Computed values

According to HSE12s, a sheet of Sb2S2Te (two layers, parallel, S over S) has a calculated band gap of 1.4 eV.

According to r²SCAN, orthorhombic CrFeCoRu [Pmm2, orthorhombic] (superlattice with a 2 + 2 repeat) (remark: doubtful) has a calculated band gap of 0.0 eV.

At the r2SCAN0 level, delafossite CuAlO₂ [R-3m, rhombohedral] shows a calculated band gap of 4.5 eV.

At the LDA level, an ultrathin sheet of BSe shows a calculated band gap of 2.5 eV.